Computed values

Within PBE, orthorhombic nickel monogermanide(001) surface (film thickness 8.5 Å) (remark: doubtful: it includes the strain energy of another functional's geometry) is found to have a surface energy of 1.40 J/m2.

Hf3Co2Ge3 (Cmcm) was studied in SevenNet-l3i5 (machine-learned potential), where its bulk modulus equals 158 GPa.

Within PBE+D3, zinc germanium dinitride (ZnGeN2) (R3m) (remark: doubtful: it includes the strain energy of another functional's geometry) is found to have a formation energy of -0.07 eV/atom.

Within PBE, the (11-20) surface of NaAlSSe (R3m) (9.0 Å film) is found to have an electron affinity of 2.84 eV.